| Formula | Space group | System | Theory | Computed energy gap [eV] |
|---|---|---|---|---|
| LaY3Au4Ge4 | C2/m, No. 12 | - | DFT-r2SCAN | 0.0 |
| SrCaZnAs2 | Cmc21 | - | DFT-PBEsol | 0.6 |
| Ag2CdSiSSe3 | Cm | (010) surface, 8.2 Å film | HISS | 2.5 |
| CsNa5Bi2 | P3m1, No. 156 | - | PBEsol+SOC | 0.0 |